First-principles data

- beta-Ga2O3, (100) slab, d_slab = 11.9 Å: PBE+D3(BJ) (remark: doubtful: it includes the strain energy of another functional's geometry) specific surface energy 0.8 J/m^2
- AuGe2 (#225), (311) slab, d_slab = 3.7 Å: LDA specific surface energy 1.0 J/m^2
- B2 NiAl, (110) slab, d_slab = 8.2 Å: PBEsol (remark: doubtful: it includes the strain energy of another functional's geometry) specific surface energy 1.8 J/m^2
- SrMg2N2 (#164), (11-20) slab, d_slab = 7.3 Å: rSCAN (remark: doubtful: it includes the strain energy of another functional's geometry) specific surface energy 1.4 J/m^2
- TiCrH (Amm2), (110) surface, 6.2 Å film: PBE (remark: doubtful: it includes the strain energy of another functional's geometry) specific surface energy 2.3 J/m^2
- NiCu2 (#225), (111) slab, d_slab = 9.5 Å: LDA (remark: doubtful: it includes the strain energy of another functional's geometry) specific surface energy 1.4 J/m^2
- Al2Ti (#225), (111) slab, d_slab = 14.2 Å: PBE (remark: doubtful: the cells may differ in a second way, such as a distortion that only some of them made, so their differences needn't come from the stated change) specific surface energy 0.4 J/m^2
- HfTi2N3 (#139), (110) slab, d_slab = 4.4 Å: PBE specific surface energy 1.4 J/m^2
- hcp La (P63/mmc), (0001) surface, 6.0 Å film: r2SCAN specific surface energy 0.7 J/m^2
- YSc2N3 (#71), (010) slab, d_slab = 6.9 Å: PBE (remark: doubtful: it includes the strain energy of another functional's geometry) specific surface energy 1.0 J/m^2
- TaVWSi6 (#107), (110) slab, d_slab = 6.8 Å: BLYP (remark: doubtful: it includes the strain energy of another functional's geometry) specific surface energy 1.5 J/m^2
- ordered Sc0.6In0.4N (#12), (100) slab, d_slab = 18.6 Å: rev-vdW-DF2 (remark: doubtful: it includes the strain energy of another functional's geometry) specific surface energy 3.1 J/m^2
- Fe2RhCo (#63), (001) slab, d_slab = 8.3 Å: PBE specific surface energy 2.0 J/m^2
- ordered MnS0.5Se0.5 (#156), (11-20) slab, d_slab = 8.0 Å: PET-OMat-S (machine-learned potential) (remark: not the ground state) specific surface energy 0.4 J/m^2
- MnVC2 (#187), (11-20) slab, d_slab = 4.0 Å: PET-OMat-S (machine-learned potential) specific surface energy 3.0 J/m^2
- MgZn3S3Se (R3m), (11-20) surface, 7.9 Å film: PET-OMAD-S (machine-learned potential) specific surface energy 0.4 J/m^2
- hcp Y (P63/mmc), (0001) surface, 13.9 Å film: MEAM (force field) specific surface energy 1.7 J/m^2
- Ru2P (#62), (010) slab, d_slab = 3.8 Å: PBE (remark: doubtful: it includes the strain energy of another functional's geometry) specific surface energy 2.0 J/m^2
- TiMo (#65), (010) slab, d_slab = 6.9 Å: PET-OMat-S (machine-learned potential) specific surface energy 2.0 J/m^2
- beta-tin Si (#141), (001) slab, d_slab = 16.5 Å: SCC-DFTB (tight binding) specific surface energy 1.0 J/m^2; vs observed: Si (Fd-3m): surface energy 1.23 J/m² ({111} implied)
- rock salt SnSe, (110) slab, d_slab = 6.3 Å: LDA (remark: doubtful: it includes the strain energy of another functional's geometry) specific surface energy 0.7 J/m^2
- theta-TaN (#187), (11-20) slab, d_slab = 8.8 Å: PW91 (remark: doubtful: it includes the strain energy of another functional's geometry) specific surface energy 3.3 J/m^2
- orthorhombic Co2Si, (100) slab, d_slab = 4.8 Å: r2SCAN (remark: doubtful: it includes the strain energy of another functional's geometry) specific surface energy 2.1 J/m^2
- dhcp Co (P63/mmc), (0001) surface, 6.0 Å film: PBEsol specific surface energy 2.5 J/m^2; vs observed: Co (Fm-3m): mean surface energy 2.282 J/m² (high temperature, near melting point)